Relaxed structures from a DFT study of O on Sb's site at the Sb core of the 90° Shockley partial in GaSb (F-43m)

They can include metastable forms and reference structures, such as a clean host or a free molecule. Learned potentials proposed many of the starting structures, and made any amorphous part.

The defect in the dipole's cell (Ga288OSb287, charge -1), relaxed in r2SCAN:
576
Lattice="21.2393 -21.3152 0.0118 23.7565 21.3152 -0.032 0 0 17.3492" pbc="T T T"
Sb 22.118 -18.209 0.012
Ga 24.593 -17.31 0.014
Sb 24.49 -14.653 0.013
Sb 16.971 -14.645 0.007
Ga 19.482 -13.752 0.013
Ga 26.957 -13.719 0.012
Sb 11.882 -11.109 0.015
Sb 19.448 -11.089 0.012
Sb 26.925 -11.079 0.013
Ga 21.959 -10.206 0.012
Ga 29.418 -10.208 0.003
Sb 29.442 -7.57 0.015
Sb 21.989 -7.545 0.015
Ga 24.497 -6.656 0.017
Ga 9.305 -6.62 0.017
Ga 16.989 -6.644 0.003
Sb 32.049 -4.097 0.044
Sb 9.212 -3.955 0.021
Sb 17.118 -3.981 -0.005
Ga 4.139 -3.103 0.015
Ga 19.674 -3.108 -0.005
Sb 20.014 -0.459 0
Ga 1.22 0.446 0.032
Sb 38.341 3.048 -0.01
Sb 22.855 3.103 -0.007
Sb 15.514 3.244 0.003
Ga 33.078 3.85 0.017
Ga 25.382 4.006 -0.017
Ga 40.836 4.009 -0.018
Ga 17.995 4.058 0.002
Sb 33.102 6.561 -0.001
Sb 18.064 6.691 0.009
Sb 25.5 6.664 -0.008
Ga 28.025 7.542 -0.013
Ga 35.625 7.505 -0.016
Ga 13.134 7.57 -0.014
Ga 20.549 7.567 -0.002
Sb 13.128 10.196 0.004
Sb 20.571 10.212 0.006
Sb 28.063 10.208 -0.007
Ga 15.61 11.068 0.032
Ga 23.057 11.11 -0.008
Ga 30.582 11.093 0.005
Sb 23.016 13.766 -0.011
Sb 30.556 13.765 -0.006
Ga 18.058 14.575 0.007
Ga 25.508 14.657 -0.015
Sb 25.398 17.315 -0.025
Ga 31.946 -6.732 0.095
Ga 34.585 -3.367 0.108
Sb 3.766 -0.446 0.098
Ga 8.597 0.433 0.081
Sb 15.589 13.699 0.074
Ga 14.948 0.683 0.343
Sb 34.973 -0.757 0.664
Ga 12.659 0.669 1.342
Sb 37.607 -0.673 1.905
Sb 13.238 -3.857 2.005
Sb 11.878 3.161 2.029
Ga 13.179 -6.548 2.096
Ga 23.433 -3.098 2.142
Ga 15.873 -3.038 2.147
Sb 31.109 -0.508 2.071
Sb 23.733 -0.446 2.14
Ga 26.283 0.449 2.072
Ga 42.496 0.463 2.13
Sb 26.642 3.095 2.133
Ga 29.222 3.933 2.11
Ga 7.029 4.054 2.126
Ga 14.287 4.158 2.14
Sb 29.302 6.617 2.134
Sb 36.886 6.56 2.148
Ga 9.418 7.59 2.11
Sb 21.635 17.288 2.138
Ga 24.104 18.19 2.143
Sb 18.381 -18.198 2.172
Ga 20.871 -17.297 2.181
Sb 20.751 -14.644 2.178
Sb 28.191 -14.623 2.163
Ga 15.657 -13.799 2.177
Ga 23.245 -13.757 2.178
Sb 15.655 -11.109 2.171
Sb 23.204 -11.102 2.178
Sb 30.632 -11.102 2.165
Ga 33.135 -10.298 2.194
Ga 10.626 -10.169 2.188
Ga 18.179 -10.207 2.183
Ga 25.694 -10.204 2.183
Sb 33.133 -7.682 2.237
Sb 25.724 -7.553 2.182
Sb 10.639 -7.468 2.179
Sb 18.217 -7.533 2.19
Ga 20.747 -6.657 2.184
Ga 28.222 -6.681 2.175
Sb 5.445 -3.968 2.197
Sb 20.896 -3.994 2.173
Sb 28.321 -4.026 2.157
Ga 38.015 -3.284 2.176
Ga 30.809 -3.161 2.151
Ga 7.956 -3.02 2.233
Sb 16.412 -0.418 2.248
Ga 18.907 0.448 2.202
Sb 4.593 3.1 2.173
Sb 19.147 3.104 2.175
Ga 36.931 3.847 2.153
Ga 21.645 4.001 2.167
Sb 21.76 6.658 2.169
Sb 14.351 6.767 2.183
Ga 31.848 7.481 2.181
Ga 16.848 7.567 2.181
Ga 24.259 7.562 2.16
Sb 16.853 10.197 2.194
Sb 24.3 10.222 2.165
Sb 31.873 10.184 2.166
Ga 19.33 11.087 2.179
Ga 26.805 11.118 2.157
Sb 19.297 13.73 2.184
Sb 26.781 13.782 2.158
Ga 21.764 14.636 2.166
Ga 29.292 14.682 2.165
Sb 23.762 20.85 2.155
Ga 35.609 -6.828 2.298
Ga 5.077 0.455 2.252
Sb 34.289 2.987 2.259
Sb 35.58 -4.204 2.372
Sb 7.671 -0.355 2.418
Ga 33.564 0.414 2.567
Sb 12.67 -0.373 3.875
Ga 12.085 -2.971 4.228
Sb 41.218 -0.47 4.24
Ga 38.637 0.438 4.187
Ga 29.875 0.452 4.186
Ga 10.672 4.112 4.23
Sb 22.124 -18.206 4.35
Sb 16.971 -14.656 4.341
Sb 24.482 -14.656 4.348
Ga 19.482 -13.762 4.345
Ga 26.96 -13.765 4.345
Sb 19.451 -11.1 4.345
Sb 26.912 -11.12 4.347
Ga 29.394 -10.25 4.337
Ga 14.4 -10.158 4.33
Ga 21.96 -10.215 4.346
Sb 21.998 -7.555 4.345
Sb 29.39 -7.62 4.35
Sb 14.419 -7.462 4.305
Ga 24.502 -6.657 4.345
Sb 31.894 -4.237 4.289
Sb 24.621 -4.001 4.325
Ga 27.12 -3.105 4.315
Sb 27.389 -0.452 4.284
Ga 1.236 0.454 4.327
Sb 15.43 3.12 4.293
Sb 22.873 3.101 4.327
Sb 30.437 3.065 4.324
Sb 38.316 3.087 4.309
Sb 8.205 3.231 4.33
Ga 17.922 3.99 4.338
Ga 25.402 4.001 4.309
Ga 40.838 3.998 4.303
Sb 10.658 6.739 4.264
Sb 25.518 6.667 4.317
Ga 20.521 7.535 4.34
Ga 35.633 7.503 4.327
Ga 28.043 7.557 4.298
Sb 20.554 10.187 4.347
Sb 28.089 10.232 4.313
Ga 23.04 11.094 4.337
Ga 30.615 11.136 4.325
Sb 23.006 13.751 4.339
Sb 30.622 13.829 4.323
Ga 25.496 14.641 4.33
Sb 25.36 17.296 4.326
Ga 20.415 18.194 4.316
Ga 24.6 -17.306 4.354
Sb 11.887 -11.109 4.351
Ga 31.89 -6.85 4.387
Ga 16.969 -6.603 4.358
Ga 9.389 -6.499 4.355
Sb 39.23 -4.076 4.373
Sb 17.073 -3.93 4.365
Sb 9.414 -3.787 4.359
Ga 4.095 -3.12 4.355
Ga 19.66 -3.086 4.351
Sb 3.748 -0.458 4.354
Sb 19.996 -0.437 4.421
Ga 15.153 0.444 4.398
Ga 22.545 0.449 4.351
Ga 33.064 3.885 4.434
Sb 18.031 6.643 4.351
Sb 33.097 6.584 4.389
Ga 13.13 7.604 4.358
Sb 13.124 10.222 4.379
Ga 15.628 11.023 4.382
Sb 15.614 13.643 4.428
Ga 18.058 14.593 4.362
Ga 34.299 -3.293 4.515
Ga 8.788 0.664 4.695
Sb 33.806 -0.7 5.033
Ga 11.072 0.655 5.699
Sb 31.148 -0.653 6.206
Ga 30.738 -3.252 6.404
Sb 37.657 -0.513 6.425
Ga 42.477 0.448 6.419
Sb 11.819 3.147 6.38
Sb 18.356 -18.209 6.511
Ga 20.854 -17.31 6.517
Sb 20.741 -14.652 6.519
Sb 28.19 -14.608 6.53
Ga 23.238 -13.766 6.52
Ga 15.707 -13.744 6.509
Sb 15.682 -11.071 6.495
Sb 23.196 -11.109 6.519
Sb 30.637 -11.094 6.506
Ga 10.628 -10.167 6.518
Ga 18.205 -10.193 6.513
Ga 25.685 -10.214 6.512
Sb 25.709 -7.565 6.518
Sb 10.638 -7.469 6.521
Sb 18.246 -7.529 6.509
Ga 20.775 -6.654 6.517
Ga 28.203 -6.704 6.518
Ga 13.175 -6.549 6.494
Sb 28.263 -4.06 6.492
Sb 5.424 -4.004 6.509
Sb 20.919 -3.997 6.513
Sb 13.227 -3.857 6.483
Ga 37.972 -3.177 6.517
Ga 23.459 -3.102 6.523
Ga 7.92 -3.048 6.508
Sb 23.761 -0.451 6.508
Ga 26.265 0.476 6.477
Sb 4.595 3.116 6.513
Sb 19.127 3.094 6.509
Sb 26.624 3.121 6.49
Ga 14.298 4.031 6.483
Ga 21.641 3.985 6.494
Ga 29.169 4.027 6.458
Ga 37.038 3.98 6.516
Ga 7.041 4.072 6.526
Sb 21.759 6.646 6.502
Sb 14.317 6.687 6.525
Sb 29.281 6.684 6.482
Sb 36.954 6.652 6.496
Ga 16.815 7.529 6.525
Ga 24.264 7.543 6.491
Ga 31.825 7.541 6.526
Ga 9.429 7.585 6.453
Sb 24.301 10.204 6.498
Sb 31.865 10.224 6.506
Ga 19.317 11.065 6.52
Ga 26.809 11.089 6.49
Sb 19.287 13.711 6.527
Sb 26.776 13.754 6.492
Ga 21.752 14.643 6.507
Ga 29.281 14.65 6.488
Sb 21.617 17.301 6.517
Ga 24.097 18.201 6.503
Sb 23.788 20.866 6.466
Ga 33.121 -10.231 6.555
Sb 33.11 -7.608 6.593
Ga 35.604 -6.808 6.591
Sb 35.585 -4.182 6.609
Ga 15.826 -3.001 6.555
Sb 7.333 -0.431 6.617
Ga 4.851 0.452 6.559
Ga 18.68 0.453 6.582
Sb 34.52 3.05 6.609
Sb 16.836 10.167 6.558
Sb 16.076 -0.34 6.741
Ga 35.225 0.471 6.938
Sb 11.071 -0.408 8.207
Ga 30.119 0.507 8.46
Sb 14.452 -7.512 8.64
Sb 31.98 -3.994 8.592
Ga 11.715 -3.001 8.554
Sb 41.367 -0.471 8.628
Sb 27.562 -0.444 8.577
Ga 38.884 0.423 8.553
Sb 30.475 3.131 8.593
Ga 10.688 4.102 8.567
Sb 10.648 6.732 8.623
Sb 22.12 -18.205 8.688
Ga 24.595 -17.304 8.689
Sb 16.977 -14.638 8.684
Sb 24.493 -14.646 8.689
Ga 19.488 -13.746 8.691
Ga 26.959 -13.707 8.685
Sb 11.887 -11.095 8.691
Sb 19.457 -11.082 8.689
Sb 26.93 -11.065 8.684
Ga 14.411 -10.191 8.668
Ga 21.97 -10.197 8.691
Ga 29.418 -10.185 8.669
Sb 22.012 -7.536 8.693
Sb 29.448 -7.542 8.689
Ga 9.306 -6.62 8.692
Ga 16.992 -6.641 8.678
Ga 24.527 -6.643 8.698
Ga 31.926 -6.634 8.747
Sb 39.108 -4.092 8.732
Sb 9.214 -3.955 8.694
Sb 17.121 -3.98 8.671
Sb 24.697 -3.985 8.7
Ga 4.141 -3.103 8.694
Ga 19.677 -3.107 8.678
Ga 27.241 -3.097 8.718
Sb 20.016 -0.458 8.675
Ga 1.222 0.449 8.71
Ga 22.53 0.455 8.653
Sb 8.271 3.118 8.665
Sb 22.859 3.102 8.668
Sb 38.346 3.057 8.675
Sb 15.518 3.241 8.682
Ga 33.089 3.905 8.724
Ga 25.386 4.007 8.662
Ga 40.841 4.015 8.662
Ga 17.999 4.059 8.68
Sb 33.105 6.601 8.684
Sb 18.067 6.691 8.692
Sb 25.503 6.664 8.667
Ga 28.028 7.541 8.669
Ga 35.632 7.524 8.662
Ga 13.114 7.624 8.691
Ga 20.553 7.564 8.674
Sb 20.574 10.21 8.685
Sb 28.066 10.206 8.67
Sb 13.089 10.268 8.739
Ga 15.596 11.061 8.722
Ga 23.061 11.108 8.669
Ga 30.584 11.094 8.681
Sb 23.019 13.763 8.672
Sb 30.558 13.765 8.668
Ga 18.03 14.587 8.685
Ga 25.512 14.653 8.664
Sb 25.401 17.312 8.66
Ga 20.328 18.172 8.692
Ga 34.51 -3.325 8.837
Sb 3.767 -0.445 8.776
Ga 8.599 0.437 8.757
Sb 15.563 13.691 8.771
Ga 14.95 0.681 9.02
Sb 34.949 -0.71 9.348
Ga 12.66 0.668 10.017
Sb 37.574 -0.654 10.585
Sb 13.236 -3.858 10.68
Sb 31.101 -0.398 10.692
Sb 11.879 3.161 10.703
Sb 28.196 -14.604 10.837
Sb 15.657 -11.105 10.846
Sb 30.628 -11.067 10.84
Ga 13.179 -6.548 10.771
Ga 23.431 -3.098 10.844
Ga 15.869 -3.042 10.819
Sb 23.734 -0.446 10.819
Ga 26.284 0.455 10.755
Ga 42.499 0.468 10.814
Sb 4.599 3.109 10.846
Sb 19.151 3.103 10.85
Sb 26.642 3.1 10.817
Ga 29.219 3.946 10.824
Ga 36.931 3.858 10.835
Ga 21.649 4 10.842
Ga 7.034 4.069 10.802
Ga 14.287 4.161 10.813
Sb 29.301 6.627 10.829
Sb 36.888 6.568 10.824
Sb 21.765 6.656 10.843
Ga 9.423 7.615 10.787
Ga 24.264 7.56 10.837
Sb 24.305 10.22 10.84
Sb 31.871 10.194 10.847
Ga 26.81 11.113 10.836
Sb 26.787 13.777 10.836
Ga 21.753 14.635 10.841
Ga 29.296 14.681 10.841
Sb 21.632 17.287 10.831
Ga 24.103 18.195 10.823
Sb 23.765 20.856 10.834
Sb 18.388 -18.192 10.85
Ga 20.879 -17.289 10.858
Sb 20.76 -14.634 10.855
Ga 15.659 -13.794 10.852
Ga 23.255 -13.743 10.855
Sb 23.225 -11.085 10.855
Ga 10.626 -10.166 10.866
Ga 18.182 -10.205 10.858
Ga 25.719 -10.177 10.861
Ga 33.077 -10.125 10.921
Sb 10.639 -7.466 10.855
Sb 18.222 -7.531 10.864
Sb 25.769 -7.523 10.864
Ga 20.753 -6.655 10.857
Ga 28.27 -6.623 10.867
Sb 5.453 -3.968 10.871
Sb 20.895 -3.993 10.86
Sb 28.529 -3.976 10.877
Ga 37.824 -3.275 10.937
Ga 7.962 -3.019 10.907
Ga 31.068 -3.048 10.854
Sb 16.415 -0.425 10.921
Ga 18.909 0.447 10.877
Ga 5.082 0.462 10.927
Sb 34.302 2.985 10.942
Sb 14.35 6.773 10.857
Ga 31.845 7.496 10.868
Ga 16.846 7.576 10.86
Sb 16.847 10.207 10.882
Ga 19.326 11.091 10.851
Sb 19.28 13.734 10.857
Sb 33.027 -7.453 11.015
Ga 35.558 -6.784 10.966
Sb 7.674 -0.354 11.093
Sb 35.317 -4.184 11.171
Ga 33.553 0.421 11.311
Ga 32.931 -3.43 12.486
Sb 12.67 -0.375 12.549
Ga 12.084 -2.972 12.903
Sb 41.204 -0.466 12.913
Ga 29.882 0.399 12.873
Ga 38.62 0.436 12.868
Ga 10.674 4.117 12.902
Sb 10.658 6.747 12.935
Sb 22.137 -18.193 13.024
Ga 24.614 -17.286 13.028
Sb 16.97 -14.656 13.014
Sb 24.503 -14.632 13.023
Ga 19.482 -13.761 13.02
Ga 26.983 -13.723 13.02
Sb 11.885 -11.114 13.027
Sb 19.453 -11.099 13.019
Sb 26.956 -11.066 13.026
Ga 14.396 -10.162 13.004
Ga 21.964 -10.213 13.02
Ga 29.449 -10.166 13.019
Sb 22.002 -7.554 13.017
Sb 14.417 -7.465 12.979
Ga 24.508 -6.655 13.016
Ga 16.965 -6.606 13.031
Ga 9.39 -6.499 13.032
Sb 24.669 -4.003 12.999
Sb 17.061 -3.933 13.04
Sb 9.415 -3.787 13.035
Ga 4.106 -3.116 13.025
Ga 19.642 -3.086 13.023
Ga 27.194 -3.13 12.981
Sb 3.753 -0.455 13.027
Sb 27.389 -0.469 12.958
Ga 1.244 0.465 13.002
Ga 22.546 0.452 13.028
Sb 30.444 3.023 13.021
Sb 15.435 3.11 12.956
Sb 22.872 3.103 13.005
Sb 38.316 3.083 12.985
Sb 8.207 3.235 13.003
Ga 17.924 3.989 13.011
Ga 25.4 4.002 12.99
Ga 40.837 3.998 12.978
Sb 18.035 6.642 13.022
Sb 25.519 6.667 12.998
Ga 20.524 7.535 13.01
Ga 35.628 7.497 13.004
Ga 13.123 7.629 13.016
Ga 28.044 7.553 12.992
Sb 20.557 10.186 13.014
Sb 28.091 10.229 12.998
Sb 13.114 10.256 13.031
Ga 23.043 11.093 13.009
Ga 30.614 11.139 13.007
Sb 23.006 13.749 13.008
Sb 30.623 13.83 13.001
Ga 18.024 14.595 13.025
Ga 25.496 14.641 13
Sb 25.375 17.298 12.992
Ga 20.362 18.194 12.982
Sb 29.463 -7.509 13.054
Sb 39.165 -4.077 13.059
Sb 19.996 -0.439 13.097
Ga 15.155 0.436 13.069
Ga 33.058 3.873 13.107
Sb 33.093 6.575 13.066
Ga 15.615 11.07 13.058
Sb 15.566 13.691 13.114
Ga 31.904 -6.478 13.308
Ga 8.79 0.666 13.368
Sb 33.726 -0.97 13.649
O 31.989 -4.583 13.737
Ga 11.073 0.656 14.372
Sb 31.126 -0.885 14.827
Sb 35.343 -4.055 15.05
Ga 30.958 -3.601 15.044
Sb 11.82 3.147 15.05
Sb 28.362 -4.131 15.128
Sb 37.655 -0.56 15.092
Ga 42.475 0.447 15.087
Ga 26.27 0.466 15.15
Ga 14.302 4.021 15.14
Ga 29.178 3.987 15.149
Ga 9.432 7.589 15.124
Sb 23.789 20.87 15.134
Sb 18.358 -18.21 15.182
Ga 20.855 -17.311 15.19
Sb 20.74 -14.655 15.192
Sb 28.194 -14.602 15.203
Ga 15.69 -13.764 15.182
Ga 23.236 -13.771 15.194
Sb 15.672 -11.087 15.168
Sb 23.192 -11.118 15.193
Sb 30.643 -11.088 15.181
Ga 10.625 -10.173 15.194
Ga 18.195 -10.203 15.185
Ga 25.681 -10.23 15.188
Ga 33.124 -10.229 15.214
Sb 25.677 -7.589 15.197
Sb 10.636 -7.474 15.197
Sb 18.236 -7.537 15.181
Ga 20.764 -6.659 15.184
Ga 28.161 -6.749 15.202
Ga 13.173 -6.553 15.169
Sb 5.426 -4.003 15.183
Sb 20.908 -4.001 15.173
Sb 13.222 -3.86 15.159
Ga 37.811 -3.25 15.184
Ga 23.445 -3.105 15.164
Ga 7.922 -3.048 15.182
Ga 15.819 -3.002 15.231
Sb 23.761 -0.454 15.182
Ga 4.853 0.455 15.233
Sb 34.496 2.948 15.25
Sb 4.598 3.119 15.187
Sb 19.125 3.093 15.182
Sb 26.623 3.111 15.166
Ga 37.007 3.935 15.184
Ga 21.637 3.988 15.169
Ga 7.044 4.076 15.199
Sb 21.757 6.648 15.177
Sb 36.935 6.617 15.169
Sb 14.326 6.672 15.164
Sb 29.286 6.654 15.168
Ga 16.815 7.535 15.19
Ga 24.261 7.545 15.166
Ga 31.823 7.53 15.203
Sb 16.838 10.175 15.215
Sb 24.3 10.206 15.173
Sb 31.863 10.215 15.184
Ga 19.321 11.066 15.184
Ga 26.806 11.094 15.166
Sb 19.284 13.709 15.179
Sb 26.774 13.757 15.165
Ga 21.748 14.643 15.171
Ga 29.28 14.652 15.163
Sb 21.63 17.302 15.154
Ga 24.105 18.206 15.157
Sb 33.18 -7.606 15.302
Ga 35.63 -6.644 15.302
Sb 7.334 -0.431 15.289
Ga 18.679 0.452 15.256
Sb 16.075 -0.341 15.415
Ga 35.186 0.333 15.533
Sb 11.07 -0.408 16.881
Ga 30.153 0.343 17.117
Ga 11.714 -3.001 17.23
Ga 38.872 0.417 17.207
Ga 10.687 4.095 17.238
Ga 14.406 -10.199 17.341
Sb 14.449 -7.518 17.314
Sb 39.163 -4.108 17.311
Sb 24.675 -3.999 17.325
Ga 27.213 -3.119 17.295
Sb 27.555 -0.475 17.251
Sb 41.363 -0.473 17.291
Ga 22.528 0.456 17.324
Sb 30.483 3.013 17.258
Sb 8.27 3.113 17.337
Sb 10.65 6.723 17.292
Ga 20.359 18.173 17.319
